Calculated properties

SevenNet-0 (machine-learned potential) predicts that Ru2Ti (space group Fd-3m, #227) has a Hill-averaged shear modulus GH of 19.69 GPa, a Hill Young's modulus EH of 57.10 GPa, a stiffness matrix element C11 of 201.2 GPa, a stiffness matrix element C12 of 183.7 GPa, a stiffness matrix element C44 of 33.49 GPa and a VRH Poisson's ratio of 0.450.

DFT (PBEsol) gives K2Rb2SeTe (space group R3m) a Hill-averaged shear modulus GH of 6.46 GPa, a Hill Young's modulus EH of 16.91 GPa, a frequency of the highest optical mode at Γ in the computed cell of 109.9 cm⁻¹, a ΔE_mix vs. R-3m Rb4SeTe and R-3m K4SeTe of 7.137 meV atom⁻¹, a VRH Poisson's ratio of 0.309 and a polycrystalline P-wave velocity of 2.829 km s⁻¹.

GFN1-xTB (tight binding) predicts that Al3As2P (space group P3m1, #156) has a Hill-averaged shear modulus GH of 31.05 GPa, a Hill Young's modulus EH of 80.89 GPa, a stiffness matrix element C11 of 117.8 GPa, a stiffness matrix element C12 of 47.86 GPa, a stiffness matrix element C13 of 39.34 GPa and a stiffness matrix element C33 of 125.9 GPa.

PET-OMAD-S (machine-learned potential) predicts that C4N2Nb3Ti3 (space group P4mm, #99) has a Hill-averaged shear modulus GH of 154.4 GPa, a Hill Young's modulus EH of 388.6 GPa, a stiffness matrix element C11 of 466.2 GPa, a stiffness matrix element C12 of 215.0 GPa, a stiffness matrix element C13 of 120.5 GPa and a stiffness matrix element C33 of 562.5 GPa.

PET-OMat-S (machine-learned potential) gives BaFeO6Ru (space group P312, #149) a Hill-averaged shear modulus GH of 25.07 GPa, a Hill Young's modulus EH of 67.99 GPa, a frequency of the highest optical mode at Γ in the computed cell of 661.4 cm⁻¹, a ΔE_mix vs. P-31m BaRu2O6 and P-31m BaFe2O6 of -65.63 meV atom⁻¹, a VRH Poisson's ratio of 0.356 and a polycrystalline P-wave velocity of 4.864 km s⁻¹.

PET-OMat-S (machine-learned potential) predicts that Mn4S2Te3Zn (space group R3m, #160) has a Hill-averaged shear modulus GH of 13.66 GPa, a Hill Young's modulus EH of 36.52 GPa, a stiffness matrix element C11 of 58.62 GPa, a stiffness matrix element C12 of 26.80 GPa, a stiffness matrix element C13 of 23.89 GPa and a stiffness matrix element C33 of 69.28 GPa.

PET-MAD-S 1.6 (machine-learned potential) predicts that Ag3Au3Ca2Ga4 (space group Imm2, #44) has a Hill-averaged shear modulus GH of 32.65 GPa, a Hill Young's modulus EH of 86.10 GPa, a frequency of the highest optical mode at Γ in the computed cell of 223.3 cm⁻¹, a ΔE_mix vs. Cmmm CaAg3Ga2 and Cmmm CaAu3Ga2 of -21.03 meV atom⁻¹, a VRH Poisson's ratio of 0.318 and a polycrystalline P-wave velocity of 3.679 km s⁻¹.

DFT (PBEsol) gives In4AlAs5 (space group I-4m2) a Hill-averaged shear modulus GH of 28.17 GPa, a Hill Young's modulus EH of 72.77 GPa, a stiffness matrix element C11 of 102.0 GPa, a stiffness matrix element C12 of 27.74 GPa, a stiffness matrix element C13 of 45.76 GPa and a stiffness matrix element C33 of 81.51 GPa.

PET-MAD-S 1.6 (machine-learned potential) gives RaNaSF (space group P4/nmm) a Hill-averaged shear modulus GH of 12.69 GPa, a Hill Young's modulus EH of 34.58 GPa, a stiffness matrix element C11 of 85.74 GPa, a stiffness matrix element C12 of 19.23 GPa, a stiffness matrix element C13 of 31.30 GPa and a stiffness matrix element C33 of 50.05 GPa.

PET-OMat-S (machine-learned potential) predicts that BInTi2Zr (space group P4/mmm, #123) has a Hill-averaged shear modulus GH of 81.32 GPa, a Hill Young's modulus EH of 198.2 GPa, a stiffness matrix element C11 of 246.3 GPa, a stiffness matrix element C12 of 62.76 GPa, a stiffness matrix element C13 of 44.87 GPa and a stiffness matrix element C33 of 257.9 GPa.

PET-OMAD-S (machine-learned potential) gives CaLaBiTe (space group R3m) a Hill-averaged shear modulus GH of 14.21 GPa, a Hill Young's modulus EH of 37.36 GPa, a stiffness matrix element C11 of 52.61 GPa, a stiffness matrix element C12 of 17.03 GPa, a stiffness matrix element C13 of 30.18 GPa and a stiffness matrix element C33 of 42.07 GPa.

EAM (force field) predicts that AgTi5 (space group Cmmm, #65) has a Hill-averaged shear modulus GH of 32.00 GPa, a Hill Young's modulus EH of 86.67 GPa, a VRH Poisson's ratio of 0.354, a polycrystalline P-wave velocity of 5.149 km s⁻¹, a vt (polycrystal) of 2.447 km s⁻¹ and a Debye temperature (elastic) of 312.8 K.

GFN1-xTB (tight binding) gives AlGa4InN6 (space group P3m1, #156) a Hill-averaged shear modulus GH of 46.32 GPa, a Hill Young's modulus EH of 119.4 GPa, a stiffness matrix element C11 of 160.9 GPa, a stiffness matrix element C12 of 63.86 GPa, a stiffness matrix element C13 of 52.56 GPa and a stiffness matrix element C33 of 191.6 GPa.

SevenNet-l3i5 (machine-learned potential) predicts that Ba2O4Pt (space group Cmmm, #65) has a Hill-averaged shear modulus GH of 33.07 GPa, a Hill Young's modulus EH of 85.71 GPa, a VRH Poisson's ratio of 0.296, a polycrystalline P-wave velocity of 4.269 km s⁻¹, a vt (polycrystal) of 2.299 km s⁻¹ and a Debye temperature (elastic) of 280.4 K.

DFT (PBEsol) gives CuNb2O6 (space group P-1, #2) (remark: not the ground state) a Hill-averaged shear modulus GH of 50.05 GPa, a Hill Young's modulus EH of 129.7 GPa, a largest local magnetic moment (spin contribution) of 0.604 μ_B, a VRH Poisson's ratio of 0.295, a polycrystalline P-wave velocity of 5.781 km s⁻¹ and a vt (polycrystal) of 3.115 km s⁻¹.

PET-OMAD-S (machine-learned potential) gives Cu2GeMgSeTe3 (space group Cm, #8) a Hill-averaged shear modulus GH of 18.48 GPa, a Hill Young's modulus EH of 49.53 GPa, a frequency of the highest optical mode at Γ in the computed cell of 270.0 cm⁻¹, a ΔE_mix vs. I-42m MgCu2GeSe4 and I-42m MgCu2GeTe4 of 5.234 meV atom⁻¹, a VRH Poisson's ratio of 0.340 and a polycrystalline P-wave velocity of 3.765 km s⁻¹.